Simulation summary

Cs2PdH4 (space group P42/mnm), +2.4% uniaxial strain along [001] by PBEsol -> strain energy 0.567 meV per atom, stress along the uniaxial loading direction (positive for tension) 0.327 GPa
Cd3Zn3SeTe5 (space group P3m1, no. 156), +2% uniaxial strain parallel to [0001] by PET-MAD-S 1.6+D3(BJ) (machine-learned potential) -> strain energy 2.692 meV per atom, stress along the uniaxial loading direction (positive for tension) 1.449 GPa
tin sesquioxide (space group R-3, no. 148), +2.4% biaxial (0001) strain at constant perpendicular cell length by LDA (remark: doubtful: it relaxed to a cell whose proportions differ from the given one's by over 8%) -> strain energy 11.74 meV per atom, average in-plane stress (tensile positive) 4.646 GPa
BaCa3S4 (space group Cmmm), +3% shear strain between [001] and [100] by PET-MAD-S 1.6 (machine-learned potential) -> strain energy 3.526 meV per atom, shear stress component 1.454 GPa
In2NP (space group P3m1), +1.5% biaxial strain in the (0001) plane by LDA -> strain energy 3.959 meV per atom, average in-plane stress (tensile positive) 2.110 GPa
KSr2O6I (space group R-3), -0.75% biaxial strain in the (11-20) plane by SevenNet-l3i5 (machine-learned potential) -> strain energy 0.498 meV per atom, average in-plane stress (tensile positive) -0.657 GPa
ordered InP0.5As0.5 (space group R3m, no. 160), +3% (0001) biaxial strain by PBEsol+D3 -> strain energy 17.76 meV per atom, average in-plane stress (tensile positive) 3.399 GPa
chalcopyrite silver thiogallate, -3% (001) biaxial strain by PBEsol -> strain energy 8.494 meV per atom, average in-plane stress (tensile positive) -2.206 GPa